First-principles data

formula & space group & case & method & remark & result \\
\hline
LaFe2Si2 & I4/mmm & (101) surface, 15.0 Å film & GGA-PBE & doubtful & mean NN distance 2.390 Å; separation of the film's two opposite outermost atomic planes 13.99 Å; min. internuclear distance 2.228 Å \\
ordered Si$_{0.25}$Ge$_{0.75}$ & Cmcm, #63 & - & GGA-PBEsol & - & cell volume per atom 22.3 A^3/atom \\
ordered KCl$_{0.5}$Br$_{0.5}$ & R-3m, #166 & (11-20) face, 9.0 Å thick & GGA-PBEsol & - & VBM depth below vacuum 5.69 eV \\
rhombohedral BaTiO$_3$ & - & neutral Ba vacancy (VBa), relative to the pure elements, supercell of 35 atoms & MACE-MPA-0 (machine-learned potential) & - & energy of formation 8.18 eV \\